OFR2 gives NpAsSe (P4/nmm, tetragonal) a density of states N(E) averaged over approximately EF ± 0.2 eV of 0.946 states/eV per atom, a spin polarisation of the electronic states near the Fermi level of 83.16 % and a max. atomic spin moment ms of 3.614 μB.